Computed values

At the r²SCAN+SOC level, SrTiSiO5 (C2/c, no. 15) shows a r²SCAN bandgap including SOC of 3.33 eV.
At the HSE06 hybrid DFT level, C10H12CdN10O12 (P-1, no. 2) shows a computed band gap of 4.58 eV.
According to HSE06 hybrid DFT, C11H12O5 (P1, no. 1) has a computed Eg^dir of 4.60 eV and a computed band gap in the presence of spin-orbit coupling of 4.59 eV.
According to r2SCAN meta-GGA, K2TlF5 (Pnma, no. 62) has a mean Bader atomic volume of potassium of 18.1 Å³, a mean Bader atomic volume of thallium of 14.6 Å³ and a mean Bader atomic volume of fluorine of 15.0 Å³.